{"formula": "monoclinic HfO2(010) between Pt(111) electrodes", "case": "Hf atom (bonded to 6 O at 2.01 to 2.23 Å and 1 Pt at 3.43 Å; 2.2 Å from the defect's centre; 2.6 Å into the monoclinic HfO2(010) from the electrode's outer plane) at an O vacancy (4.1 Å into the monoclinic HfO2(010) from the electrode's outer plane) in a stack", "xc": "r2SCAN ΔSCF", "remark": "atoms' shifts narrowly missed their lab check; one small model of the interface; atoms move off their sites; the defect has rebonded away from its first site; the frozen core made Hf's shifts 21% too large in test molecules", "Hf 4f CLS vs. the same atom with the defect absent [eV]": 0.32}